DFT results

formula & symmetry & system & method & remark & result \\
\hline
ScInN2 & R-3m & - & MACE-MPA-0 (machine-learned potential) & - & volume 12.2 Å³/atom \\
CoAl & R-3m & non-spin-polarized & DFT-PBEsol & doubtful: it includes the strain energy of another functional's geometry & energy relative to the ferromagnetic start 10.25 meV per Co atom \\
Mn2Fe3CoNi4 & P4mm & - & DFT-PBE & - & magnetic moment 1.28 μB/atom \\
Ge4SSe2Te & Pm & - & rev-vdW-DF2 & - & lattice constant a 4.444 Å; lattice constant b 3.923 Å; lattice constant c 11.13 Å; density 5.203 g/cm³; mean distance to the nearest neighbour 2.556 Å; β of the conventional cell 90.43 ° \\